{"compound": "In2GaAlS5O", "space_group": "Cm", "method": "SevenNet-l3i5 (machine-learned potential)", "bulk modulus [GPa]": 63}
{"compound": "Janus SnSSe", "method": "PBE+D3(BJ)", "bulk modulus [GPa]": 35}
{"compound": "Re2AlB2 (rhenium aluminum boride)", "space_group": "Cmmm", "method": "GGA-PBEsol", "bulk modulus [GPa]": 299}
{"compound": "O3-type sodium thiochromite", "space_group": "R-3m", "method": "GGA-PBEsol", "bulk modulus [GPa]": 65}
{"compound": "Ta8C5", "space_group": "R-3m", "method": "PET-MAD-S 1.6 (machine-learned potential)", "bulk modulus [GPa]": 241}
{"compound": "TaNb5C5 (tantalum niobium carbide)", "space_group": "Cm", "method": "PET-OMat-S (machine-learned potential)", "bulk modulus [GPa]": 235}
{"compound": "TaMoN2 (tantalum molybdenum nitride)", "space_group": "P-6m2", "method": "SevenNet-0 (machine-learned potential)", "remark": "doubtful: it relaxed to a cell whose proportions differ from the given one's by over 8%", "bulk modulus [GPa]": 382}
{"compound": "ordered AlSb0.6As0.4", "space_group": "I-4m2", "method": "PET-OMat-S (machine-learned potential)", "bulk modulus [GPa]": 55}